cubic ordered Zr0.75Ti0.25O2 [P-43m, cubic], ε_biax = +1.2% in the (001) plane
functional: MACE-MPA-0 (machine-learned potential)
strain energy per atom: 3.836 meV/atom
⟨σ_∥⟩ (tension positive): 4.469 GPa

rhombohedral Sb4Se3 [R-3m, rhombohedral], +3% equibiaxial strain in (0001), other strain components zero
functional: PET-OMAD-S+D3(BJ) (machine-learned potential)
strain energy per atom: 14.58 meV/atom
⟨σ_∥⟩ (tension positive): 2.910 GPa

In2TiF6 [P-3m1], +0.8% uniaxial strain along [1-100]
functional: PET-MAD-S 1.6 (machine-learned potential)
strain energy per atom: 0.103 meV/atom
tension-positive uniaxial stress: 0.220 GPa

4H-ZnS [P6_3mc, hexagonal], +3.6% [0001]/[1-100] shear strain
functional: MACE-MPA-0 (machine-learned potential)
strain energy per atom: 2.149 meV/atom
stress in shear: 0.947 GPa

rhombohedral Sb [R-3m], +1.5% shear strain between [11-20] and [0001]
functional: r2SCAN+D3(BJ)
strain energy per atom: 0.699 meV/atom
stress in shear: 0.517 GPa

HfSnO4 [Pmn21], +1% uniaxial strain along [001]
functional: GGA-PBEsol
strain energy per atom: 0.451 meV/atom
tension-positive uniaxial stress: 1.218 GPa

triclinic SrAg2SnS3Se [P1, triclinic], -0.75% [010] uniaxial strain
functional: GGA-PBEsol
strain energy per atom: 0.158 meV/atom
tension-positive uniaxial stress: -0.251 GPa

Pb4SnS2Se3 [R-3m], +1% biaxial strain in the (0001) plane
functional: r²SCAN
strain energy per atom: 1.289 meV/atom
⟨σ_∥⟩ (tension positive): 0.766 GPa

rhombohedral ordered CdSe0.8Te0.2 [R3m, rhombohedral], ε_biax = +0.5% in the (11-20) plane
functional: Stillinger-Weber (force field)
strain energy per atom: 0.446 meV/atom
⟨σ_∥⟩ (tension positive): 0.492 GPa

Co2NiAg3 [P3m1], +2% biaxial strain in the (0001) plane, other dimensions held
functional: EAM (force field)
strain energy per atom: 10.58 meV/atom
⟨σ_∥⟩ (tension positive): 5.590 GPa

tetradymite-type Bi2Te2Se [R-3m, rhombohedral], +1.5% [1-100] uniaxial strain
functional: LDA
strain energy per atom: 1.239 meV/atom
tension-positive uniaxial stress: 0.860 GPa

hexagonal VPd3 [P6_3/mmc, hexagonal], ε_biax = -0.75% in the (0001) plane
functional: GGA-PBEsol
strain energy per atom: 2.107 meV/atom
⟨σ_∥⟩ (tension positive): -3.102 GPa

tetragonal Zr2RuGe2 [P4/mbm, tetragonal], -1% [110] uniaxial strain
functional: MACE-MPA-0 (machine-learned potential)
remark: doubtful: it relaxed to a cell whose proportions differ from the given one's by over 8%
strain energy per atom: 1.038 meV/atom
tension-positive uniaxial stress: -1.918 GPa

n-butane (C4H10), ε_biax = -3.6% in the (001) plane
functional: r2SCAN+D3(BJ)
strain energy per atom: 1.447 meV/atom
⟨σ_∥⟩ (tension positive): -0.964 GPa

tetragonal Y2Ni3MnGe4 [P-4m2, tetragonal], ε_biax = -2.4% in the (001) plane
functional: MACE-MPA-0 (machine-learned potential)
strain energy per atom: 7.484 meV/atom
⟨σ_∥⟩ (tension positive): -3.084 GPa

tetragonal Y2Pd3ZnSi4 [P-4m2, tetragonal], ε_biax = -1% in the (001) plane
functional: GGA-PBEsol
remark: doubtful
strain energy per atom: 0.756 meV/atom

orthorhombic Ge3SeTe2 [Pmmn, orthorhombic], -2.4% [100] uniaxial strain
functional: BEEF-vdW
strain energy per atom: 3.514 meV/atom
tension-positive uniaxial stress: -1.645 GPa

tetragonal Ti2CrN3 [I4/mmm, tetragonal], ε_biax = -1.5% in the (001) plane
functional: MACE-MPA-0 (machine-learned potential)
strain energy per atom: 8.595 meV/atom
⟨σ_∥⟩ (tension positive): -10.64 GPa

tetragonal Mo2FeB2 [P4/mbm, tetragonal], ε_biax = +0.8% in the (110) plane
functional: SevenNet-l3i5 (machine-learned potential)
strain energy per atom: 2.054 meV/atom
⟨σ_∥⟩ (tension positive): 3.855 GPa

tetragonal TiCu2Ga5 [I4/mmm, tetragonal], ε_biax = +0.5% in the (001) plane
functional: PET-OMAD-S (machine-learned potential)
strain energy per atom: 0.249 meV/atom
⟨σ_∥⟩ (tension positive): 0.560 GPa

triclinic C5H13N3O3 [P-1, triclinic], ε_biax = -2% in the (001) plane
functional: PET-OMat-S+D3(BJ) (machine-learned potential)
strain energy per atom: 1.061 meV/atom
⟨σ_∥⟩ (tension positive): -0.903 GPa

trigonal InGa5P2Sb4 [P3m1, trigonal], ε_biax = -1.5% in the (0001) plane
functional: PET-MAD-S 1.6+D3(BJ) (machine-learned potential)
strain energy per atom: 4.545 meV/atom
⟨σ_∥⟩ (tension positive): -1.882 GPa

thoreaulite (Ta2SnO6), uniaxial ε_[010] = +2%, ε_⊥ = 0
functional: r2SCAN+D3(BJ)-ATM
strain energy per atom: 3.524 meV/atom
tension-positive uniaxial stress: 4.340 GPa

tetragonal Yb2Eu2Bi2O [I4/mmm, tetragonal], ε_biax = +3% in the (001) plane
functional: MACE-MPA-0 (machine-learned potential)
strain energy per atom: 17.71 meV/atom
⟨σ_∥⟩ (tension positive): 3.146 GPa

orthorhombic BiInO3 [Pna2_1, orthorhombic], uniaxial ε_[010] = +1.6%, ε_⊥ = 0
functional: PET-OMAD-S (machine-learned potential)
strain energy per atom: 1.925 meV/atom
tension-positive uniaxial stress: 2.731 GPa

orthorhombic ordered Sn0.4Ge0.6Se [Immm, orthorhombic], ε_biax = -1.5% in the (001) plane
functional: vdW-DF2
strain energy per atom: 3.748 meV/atom
⟨σ_∥⟩ (tension positive): -1.408 GPa

orthorhombic ordered Ge0.5Si3.5C [Imm2, orthorhombic], +0.75% [010]/[001] shear strain
functional: PET-OMat-S (machine-learned potential)
strain energy per atom: 0.254 meV/atom
stress in shear: 0.701 GPa

hexagonal RhPdAs [P-62m, hexagonal], +1% [0001] uniaxial strain
functional: PET-OMAD-S (machine-learned potential)
strain energy per atom: 0.417 meV/atom
tension-positive uniaxial stress: 0.940 GPa

monoclinic C7H8N4S [P2_1, monoclinic], ε_biax = -2% in the (001) plane
functional: r2SCAN+D3(BJ)
strain energy per atom: 0.695 meV/atom
⟨σ_∥⟩ (tension positive): -0.596 GPa

rutile VO2 [P42/mnm], +4.5% shear strain between [001] and [100]
functional: SevenNet-l3i5 (machine-learned potential)
strain energy per atom: 5.323 meV/atom
stress in shear: 3.670 GPa

tetragonal Cu4Zn5 [I4/mmm, tetragonal], ε_biax = +2% in the (001) plane
functional: PET-MAD-S 1.6 (machine-learned potential)
remark: doubtful: it relaxed to a cell whose proportions differ from the given one's by over 8%
strain energy per atom: 1.389 meV/atom
⟨σ_∥⟩ (tension positive): 0.491 GPa

trigonal Ti3TaAl2N2 [P-3m1, trigonal], -0.5% [11-20] uniaxial strain
functional: PET-MAD-S 1.6 (machine-learned potential)
strain energy per atom: 0.288 meV/atom
tension-positive uniaxial stress: -1.319 GPa